Calculated properties

When p-type carriers in orthorhombic SrAg2SnS4 (space group I222, no. 23) is calculated with HSE06 + spin-orbit coupling, the Seebeck coefficient (1e+18 cm⁻³ doping, 900 K) is 539 μV K⁻¹, the Seebeck coefficient (1e+19 cm⁻³ doping, 900 K) is 344 μV K⁻¹ and the Seebeck coefficient (1e+20 cm⁻³ doping, 900 K) is 162 μV K⁻¹.
We ran r²SCAN on rhombohedral LuBiO3 (space group R3c, no. 161) and found that its wavenumber of the most intense infrared band is 238 cm-1, its integrated IR intensity (strongest peak) is 2161 km/mol, its total integrated IR intensity is 4746 km/mol and its highest LO frequency of the IR-active modes is 572 cm-1.
We ran r²SCAN on LaB2O4Cl (space group P-1) (at 600 K) and found that its κ_L along a is 5.3 W/m-K, its κ_lat (b axis) is 1.8 W/m-K and its LTC along the c-axis is 1.0 W/m-K.
When orthorhombic K2AgNbS4 (space group Fddd, no. 70) is calculated with r2SCAN+rVV10, the E_above_hull is 0.0 meV per atom, the atomization energy per atom is 4.17 eV per atom and the density ρ is 3.14 g cm⁻³.